| Compound | System | Method | Remark | Result |
|---|---|---|---|---|
| isolated neutral Mo–Re atom pair | lowest electronic state found, relative to the separate atoms | scalar-relativistic r²SCAN | not checked against measurements | interaction energy ΔE_int at 0.8 Å 632.2 eV; interaction energy ΔE_int at 0.9 Å 372.1 eV; interaction energy ΔE_int at 1 Å 220.3 eV |
| isolated neutral Al–Pb atom pair | lowest electronic state found, relative to the separate atoms | scalar-relativistic PBE0 | not checked against measurements | interaction energy ΔE_int at 0.25 Å 9992.0 eV; interaction energy ΔE_int at 0.3 Å 6424.7 eV; interaction energy ΔE_int at 0.35 Å 4342.6 eV; interaction energy ΔE_int at 0.4 Å 3039.0 eV; interaction energy ΔE_int at 0.45 Å 2172.5 eV; interaction energy ΔE_int at 0.5 Å 1582.4 eV |
| isolated neutral I–Hf atom pair | lowest electronic state found, relative to the separate atoms | scalar-relativistic Hartree-Fock | not checked against measurements; lacks spin-orbit coupling, which matters here | interaction energy ΔE_int at 1.1 Å 203.2 eV; interaction energy ΔE_int at 1.2 Å 137.4 eV; interaction energy ΔE_int at 1.3 Å 93.98 eV; interaction energy ΔE_int at 1.4 Å 64.82 eV; interaction energy ΔE_int at 1.5 Å 44.75 eV; interaction energy ΔE_int at 1.6 Å 30.77 eV |
| an isolated pair of neutral Fe and Zr atoms | lowest electronic state found, relative to the separate atoms | scalar-relativistic MP2 | not checked against measurements | interaction energy ΔE_int at 0.35 Å 4626.0 eV; interaction energy ΔE_int at 0.4 Å 3215.6 eV; interaction energy ΔE_int at 0.45 Å 2306.2 eV; interaction energy ΔE_int at 0.5 Å 1683.4 eV; interaction energy ΔE_int at 0.6 Å 946.3 eV; interaction energy ΔE_int at 0.7 Å 525.0 eV |
| isolated neutral Ga–W atom pair | lowest electronic state found, relative to the separate atoms | scalar-relativistic PBE0 | not checked against measurements | interaction energy ΔE_int at 0.35 Å 7989.8 eV; interaction energy ΔE_int at 0.4 Å 5399.4 eV; interaction energy ΔE_int at 0.45 Å 3783.2 eV; interaction energy ΔE_int at 0.5 Å 2718.9 eV; interaction energy ΔE_int at 0.6 Å 1443.7 eV; interaction energy ΔE_int at 0.7 Å 786.4 eV |
| isolated neutral Cu–Ga atom pair | lowest electronic state found, relative to the separate atoms | scalar-relativistic LDA | not checked against measurements | interaction energy ΔE_int at 2 Å -2.676 eV |
| an isolated pair of neutral Se and Hf atoms | lowest electronic state found, relative to the separate atoms | scalar-relativistic r²SCAN | not checked against measurements; lacks spin-orbit coupling, which matters here | interaction energy ΔE_int at 1 Å 191.0 eV; interaction energy ΔE_int at 1.1 Å 121.4 eV; interaction energy ΔE_int at 1.2 Å 77.86 eV; interaction energy ΔE_int at 1.3 Å 50.33 eV; interaction energy ΔE_int at 1.4 Å 32.05 eV; interaction energy ΔE_int at 1.5 Å 19.07 eV |
| isolated neutral Ca–Bi atom pair | lowest electronic state found, relative to the separate atoms | scalar-relativistic r²SCAN | not checked against measurements | interaction energy ΔE_int at 0.3 Å 9457.5 eV; interaction energy ΔE_int at 0.35 Å 6368.3 eV; interaction energy ΔE_int at 0.4 Å 4396.4 eV; interaction energy ΔE_int at 0.45 Å 3122.1 eV; interaction energy ΔE_int at 0.5 Å 2285.5 eV; interaction energy ΔE_int at 0.6 Å 1302.5 eV |
| an isolated pair of neutral S and Cr atoms | lowest electronic state found, relative to the separate atoms | scalar-relativistic Hartree-Fock | not checked against measurements | interaction energy ΔE_int at 1.1 Å 44.95 eV; interaction energy ΔE_int at 1.2 Å 30.27 eV; interaction energy ΔE_int at 1.3 Å 20.61 eV; interaction energy ΔE_int at 1.4 Å 13.69 eV; interaction energy ΔE_int at 1.5 Å 8.596 eV; interaction energy ΔE_int at 1.6 Å 5.044 eV |
| isolated neutral Sr–Ta atom pair | lowest electronic state found, relative to the separate atoms | scalar-relativistic ωB97M-V | not checked against measurements; lacks spin-orbit coupling, which matters here | interaction energy ΔE_int at 1.8 Å 8.352 eV; interaction energy ΔE_int at 2 Å 3.899 eV; interaction energy ΔE_int at 2.2 Å 1.937 eV; interaction energy ΔE_int at 2.4 Å 0.976 eV; interaction energy ΔE_int at 2.6 Å 0.269 eV |
| isolated neutral Br–Cs atom pair | lowest electronic state found, relative to the separate atoms | scalar-relativistic Hartree-Fock | not checked against measurements | interaction energy ΔE_int at 0.3 Å 11157.4 eV; interaction energy ΔE_int at 0.35 Å 7620.8 eV; interaction energy ΔE_int at 0.4 Å 5256.4 eV; interaction energy ΔE_int at 0.45 Å 3729.1 eV; interaction energy ΔE_int at 0.5 Å 2742.3 eV; interaction energy ΔE_int at 0.6 Å 1594.4 eV |
| isolated neutral Sn–Os atom pair | lowest electronic state found, relative to the separate atoms | scalar-relativistic r²SCAN | not checked against measurements; lacks spin-orbit coupling, which matters here | interaction energy ΔE_int at 1.1 Å 188.4 eV; interaction energy ΔE_int at 1.2 Å 121.7 eV; interaction energy ΔE_int at 1.3 Å 78.64 eV; interaction energy ΔE_int at 1.4 Å 50.83 eV; interaction energy ΔE_int at 1.5 Å 32.86 eV; interaction energy ΔE_int at 1.6 Å 20.28 eV |